{"compound": "2H-WSe2", "system": "As substitutional on W (As_W)", "method": "HSE06", "nearest-neighbour As–Se distance, charge state 0 [Å]": 2.49, "distance of the As atom from the lattice site, charge 0 [Å]": 0.58, "nearest-neighbour As–Se distance, charge state -1 [Å]": 2.50, "distance of the As atom from the lattice site, charge -1 [Å]": 0.59}